Calculated properties

La4Ga2N (I4/mmm) / PET-MAD-S 1.6 (machine-learned potential) / shear modulus (Hill average) 25.40 GPa / Young's modulus (Hill average) 65.89 GPa / elastic constant C11 93.28 GPa / elastic constant C12 18.79 GPa / elastic constant C13 38.99 GPa / elastic constant C33 117.6 GPa
NbAlCo₄ (F4̄3m, cubic) / PET-OMat-S (machine-learned potential) / shear modulus (Hill average) 71.08 GPa / Young's modulus (Hill average) 191.1 GPa / elastic constant C11 279.5 GPa / elastic constant C12 167.4 GPa / elastic constant C44 83.33 GPa / Poisson's ratio (Hill average) 0.344